Computed values

Within r2SCAN+rVV10, NaF(100) on an AlN(10-10) substrate is found to have an interfacial work of separation of 1.24 J/m^2, a shortest interatomic distance across the interface of 1.83 Å and an interfacial dipole shift of -3.20 eV.
CuCl(110) on a CuGaS2(101) substrate, lattice match 2 was studied in r2SCAN+rVV10, where its interfacial work of separation equals 0.433 J/m^2, its shortest interatomic distance across the interface equals 2.16 Å and its interfacial dipole shift equals -0.186 eV.
P63/mmc LaSeF(10-10) on Fm-3m MgO(100) was studied in r2SCAN+rVV10, where its interfacial work of separation equals 0.537 J/m^2, its shortest interatomic distance across the interface equals 1.96 Å and its interfacial dipole shift equals 0.495 eV.
Within r2SCAN+rVV10, NaBr(100) on an InAs(110) substrate is found to have an interfacial work of separation of 0.309 J/m^2, a shortest interatomic distance across the interface of 2.94 Å and an interfacial dipole shift of -0.705 eV.
Within r2SCAN+rVV10, Pt(110) on a PtIn2(111) substrate is found to have an interfacial work of separation of 3.48 J/m^2, a shortest interatomic distance across the interface of 2.60 Å and a contact potential difference Φ(film) − Φ(substrate) of 1.16 eV.
La2O2Se(0001) on a LaSb5O12(10-11) substrate was studied in r2SCAN+rVV10, where its interfacial work of separation equals 0.702 J/m^2, its shortest interatomic distance across the interface equals 2.05 Å and its interfacial dipole shift equals -2.03 eV.
CsF(100) on a Cs2O(10-14) substrate, lattice match 2 was studied in r2SCAN+rVV10, where its interfacial work of separation equals 0.388 J/m^2, its shortest interatomic distance across the interface equals 2.99 Å and its interfacial dipole shift equals 0.159 eV.
P63/mmc Os(10-10) on Cmmm BiTi8O7(010) was studied in r2SCAN+rVV10, where its interfacial work of separation equals 3.81 J/m^2, its shortest interatomic distance across the interface equals 2.49 Å and its contact potential difference Φ(film) − Φ(substrate) equals 1.99 eV.